First-principles data

amorphous In-Ga-Zn oxide (In:Ga:Zn = 3:2:1), In atom (bonded to 5 O; to 6 O without the defect; 2.33 Å from the defect) at an O vacancy (charge +2; the missing O was bonded to 3 In and 1 Zn; nearest metals In at 2.3 Å, In at 2.3 Å, Zn at 2.5 Å, In at 2.5 Å and Ga at 3.4 Å)
functional: HSE06 on r2SCAN geometries
remark: such values missed their lab check, which had only other elements; a learned potential made the glass; includes a lasting rearrangement of the glass
C_Q(¹¹⁵In): 164 MHz